First-principles data

1,3-cyclohexadiene overlayer on ruthenium(0001), 1.02 nm² cell, chd: 1,3-cyclohexadiene by RPBE//rev-vdW-DF2 (remark: not checked against measurements) -> mean adsorption energy per adsorbate (negative if bound) (2.0 per nm²) -0.47 eV, mean adsorption energy per adsorbate (negative if bound) (2.9 per nm²) -0.14 eV